{"formula": "BaIn2O4 (barium indium oxide)", "sg": "P21/c, no. 14", "xc": "r²SCAN", "formation energy per atom [eV atom⁻¹]": -2.15}
{"formula": "perovskite KCuF3", "sg": "I4/mcm", "xc": "vdW-DF-cx", "formation energy per atom [eV atom⁻¹]": -2.15}